First-principles data

HSE06 hybrid DFT run on Rh5Mg2GeB2 [P4/mbm, No. 127], relaxed using the r2SCAN functional finished: Sharvin conductance per unit area through the (001) plane = 0.316 ×10¹⁵ S/m², Sharvin conductance per unit area through the (100) plane = 0.218 ×10¹⁵ S/m², Sharvin conductance per unit area through the (110) plane = 0.218 ×10¹⁵ S/m², Sharvin conductance per unit area through the (101) plane = 0.311 ×10¹⁵ S/m², Sharvin conductance per unit area through the (111) plane = 0.305 ×10¹⁵ S/m²
r2SCAN meta-GGA run on BaZnGe [P63/mmc], r2SCAN structure finished: Sharvin conductance per unit area through the (0001) plane = 0.0648 ×10¹⁵ S/m², Sharvin conductance per unit area through the (10-10) plane = 0.120 ×10¹⁵ S/m², Sharvin conductance per unit area through the (11-20) plane = 0.120 ×10¹⁵ S/m², Sharvin conductance per unit area through the (10-11) plane = 0.115 ×10¹⁵ S/m²
DFT (PBEsol) run on β-WB [Cmcm], r2SCAN structure, axes c < a < b finished: Sharvin conductance per unit area through the (001) plane = 1.24 ×10¹⁵ S/m², Sharvin conductance per unit area through the (100) plane = 0.958 ×10¹⁵ S/m², Sharvin conductance per unit area through the (010) plane = 1.01 ×10¹⁵ S/m², Sharvin conductance per unit area through the (110) plane = 0.977 ×10¹⁵ S/m², Sharvin conductance per unit area through the (101) plane = 1.08 ×10¹⁵ S/m², Sharvin conductance per unit area through the (011) plane = 1.20 ×10¹⁵ S/m²
r2SCAN meta-GGA run on Ga3RuY [Pm-3m, No. 221], relaxed using the r2SCAN functional finished: Sharvin conductance per unit area through the (001) plane = 0.363 ×10¹⁵ S/m², Sharvin conductance per unit area through the (110) plane = 0.340 ×10¹⁵ S/m², Sharvin conductance per unit area through the (111) plane = 0.339 ×10¹⁵ S/m²
DFT (PBEsol) run on Zr2Sb [I4/mmm], r2SCAN structure finished: Sharvin conductance per unit area through the (001) plane = 0.330 ×10¹⁵ S/m², Sharvin conductance per unit area through the (100) plane = 0.549 ×10¹⁵ S/m², Sharvin conductance per unit area through the (110) plane = 0.504 ×10¹⁵ S/m², Sharvin conductance per unit area through the (101) plane = 0.541 ×10¹⁵ S/m², Sharvin conductance per unit area through the (111) plane = 0.502 ×10¹⁵ S/m²
LAK run on Au3In [Pmmn], r2SCAN structure, axes a < c < b finished: Sharvin conductance per unit area through the (111) plane = 0.807 ×10¹⁵ S/m²
r2SCAN meta-GGA run on Pt2YSi [Pnma, No. 62], DFT structure at the r2SCAN level, a axis longest and c shortest finished: Sharvin conductance per unit area through the (111) plane = 0.314 ×10¹⁵ S/m²
r2SCAN + SOC run on Heusler InPd2Y, relaxed using the r2SCAN functional (remark: the lattice has imaginary phonons at 295 K in one or more functionals) finished: Sharvin conductance per unit area through the (001) plane = 0.667 ×10¹⁵ S/m², Sharvin conductance per unit area through the (110) plane = 0.712 ×10¹⁵ S/m², Sharvin conductance per unit area through the (111) plane = 0.751 ×10¹⁵ S/m²
r2SCAN + SOC run on MgCu4In [F-43m], r2SCAN structure finished: Sharvin conductance per unit area through the (001) plane = 0.840 ×10¹⁵ S/m², Sharvin conductance per unit area through the (110) plane = 0.884 ×10¹⁵ S/m², Sharvin conductance per unit area through the (111) plane = 0.847 ×10¹⁵ S/m²
HSE06 hybrid DFT run on Ru2CaAs2 [I4/mmm, No. 139], relaxed using the r2SCAN functional finished: Sharvin conductance per unit area through the (001) plane = 0.432 ×10¹⁵ S/m², Sharvin conductance per unit area through the (100) plane = 0.320 ×10¹⁵ S/m², Sharvin conductance per unit area through the (110) plane = 0.308 ×10¹⁵ S/m², Sharvin conductance per unit area through the (101) plane = 0.338 ×10¹⁵ S/m², Sharvin conductance per unit area through the (111) plane = 0.321 ×10¹⁵ S/m²
LAK run on CsCl-type CdSc, relaxed using the r2SCAN functional finished: Sharvin conductance per unit area through the (001) plane = 0.560 ×10¹⁵ S/m², Sharvin conductance per unit area through the (110) plane = 0.645 ×10¹⁵ S/m², Sharvin conductance per unit area through the (111) plane = 0.672 ×10¹⁵ S/m²
LAK run on Ga3Nb2Hf3 [P6_3/mcm, No. 193], relaxed using the r2SCAN functional finished: Sharvin conductance per unit area through the (0001) plane = 0.253 ×10¹⁵ S/m², Sharvin conductance per unit area through the (10-10) plane = 0.206 ×10¹⁵ S/m², Sharvin conductance per unit area through the (11-20) plane = 0.208 ×10¹⁵ S/m², Sharvin conductance per unit area through the (10-11) plane = 0.256 ×10¹⁵ S/m²
LAK run on NiLaC2 [Amm2, No. 38], r2SCAN-relaxed structure, a < b < c finished: Sharvin conductance per unit area through the (111) plane = 0.474 ×10¹⁵ S/m²
r2SCAN + SOC run on CuAu3 [Pm-3m], r2SCAN structure finished: Sharvin conductance per unit area through the (001) plane = 0.659 ×10¹⁵ S/m², Sharvin conductance per unit area through the (110) plane = 0.694 ×10¹⁵ S/m², Sharvin conductance per unit area through the (111) plane = 0.678 ×10¹⁵ S/m²
DFT (PBEsol) run on Ni3Ca2Ge2 [Pmma, No. 51], r2SCAN-relaxed structure, b < c < a finished: Sharvin conductance per unit area through the (001) plane = 0.157 ×10¹⁵ S/m², Sharvin conductance per unit area through the (100) plane = 0.382 ×10¹⁵ S/m², Sharvin conductance per unit area through the (010) plane = 0.506 ×10¹⁵ S/m², Sharvin conductance per unit area through the (110) plane = 0.502 ×10¹⁵ S/m², Sharvin conductance per unit area through the (101) plane = 0.292 ×10¹⁵ S/m², Sharvin conductance per unit area through the (011) plane = 0.454 ×10¹⁵ S/m²
r2SCAN + SOC run on LuCoGa5 [P4/mmm], r2SCAN structure finished: Sharvin conductance per unit area through the (001) plane = 0.333 ×10¹⁵ S/m², Sharvin conductance per unit area through the (100) plane = 0.476 ×10¹⁵ S/m², Sharvin conductance per unit area through the (110) plane = 0.515 ×10¹⁵ S/m², Sharvin conductance per unit area through the (101) plane = 0.458 ×10¹⁵ S/m², Sharvin conductance per unit area through the (111) plane = 0.490 ×10¹⁵ S/m²